First-principles data

## CH3BF2 (P21/m)
r2SCAN+D4 results
volume: 10.3 Å³/atom

## orthorhombic C4 Co1 Li1 Sc2 (Immm)
DFT (r2SCAN) results
remark: the magnetic order is undecided
net spin moment: 0.00 Bohr magnetons per atom

## Rh3B (P6322)
DFT (r2SCAN) results
heat of formation: -0.10 eV atom⁻¹

## Li5Ni3N3 (P-62m)
DFT (r2SCAN) results
shear elastic modulus: 51 GPa
modulus of elasticity in tension: 127 GPa